When stannite silver zinc tin sulfide is calculated with DFT-HSE06, the theoretical band gap E<sub>g</sub> is 1.34 eV.

We ran r2SCAN+U on monoclinic Ni<sub>2</sub>Mg<sub>3</sub>CuO<sub>6</sub> [Cm] and found that its theoretical band gap E<sub>g</sub> is 1.03 eV.